formula, symmetry, case, method, remark, effective mass of electrons [m₀]
FrPbCO3F, P-6m2, -, LDA, -, 0.50
Be2Si2As3P, C2, -, PBEsol, -, 0.35
Ga2TeSe, Pnma, "free-standing 2D crystal, number of layers: 2", LDA (VWN), -, 0.14
CsFeI3, C2/m, -, SCAN+rVV10, doubtful, 4.26
Cs2I3BrF2, I4mm, -, r2SCAN+rVV10, -, 0.41
CuAsF5, C2/c, "free-standing 2D crystal, number of layers: 2", r2SCAN+D3(BJ), not the ground state; doubtful, 1.56
La3BiO3, C2/m, -, PBEsol, -, 0.79
Lu2SnGeO7, Imma, -, PBEsol, -, 0.31
In5GaTeSe5, Cm, "free-standing 2D crystal, number of layers: 2", rVV10, -, 0.13
TlHClBr, Cm, -, HSE06, -, 0.61
BaLaCuS3, Cmcm, -, PBEsol, -, 0.70
ZrS2, R-3m, "free-standing 2D crystal, number of layers: 3", LDA, -, 0.41
Rb3TaSe3Te, Cmc2_1, -, mTASK, -, 1.71
SbSeCl, C2/m, -, rVV10, -, 0.30
LaYbSe2S, Cmc2_1, -, SOGGA, -, 0.53
W2S2SeTe, Cm, "sheet, 1 layer", r2SCAN+D3(BJ), -, 0.40